Computed values

When a defect pair of interstitial Cu and a Lu-for-Hf substitution in m-HfO$_2$ (charge +1, spin 1/2, about C1 symmetry, nucleus: O with 1 Cu at 1.90 Å, 2 Hf at 2.13 to 2.15 Å and 1 Lu at 2.28 Å, 1.9 Å from the atom with the most spin) is calculated with HSE06, the ¹⁷O isotropic hyperfine coupling constant is -30.9 MHz, the axial component of the ¹⁷O hyperfine tensor, (A∥ − A$_{iso}$)/2 is -16.5 MHz, the nuclear quadrupole coupling constant of ¹⁷O is -3.81 MHz, the η$_Q$ is 0.89, the site spin magnetisation (Voronoi-cell integration) is 0.090 electrons and the atomic s spin population ρ$_s$ (PAW sphere) is 0.004 electrons.